First-principles data

bare Mo(110) vs. a-SiO2 (4.1 OH/nm²), initial uptake of bis(ethylbenzene)molybdenum after the inhibitor (dimethylamino)trimethylsilane (100 Pa; a layer with a one-molecule gap in each cell wherever it stays), at 10 Pa precursor
functional: transition-state theory on rev-vdW-DF2//r2SCAN+rVV10 (no better than guessing on published processes)
remark: this method missed its lab check on sticking probabilities; first steps on ideal surfaces, not a film's selectivity; one patch of a glass that a learned potential made; the slab has a lower form; this approach missed its lab check on selectivity; uptake on Mo(110) may be too high; uptake on SiO2 is rough
log10 of the uptake rate on Mo(110) over that on SiO2 (150 °C): 27.8
log10 of the uptake rate on Mo(110) over that on SiO2 (250 °C): 23.6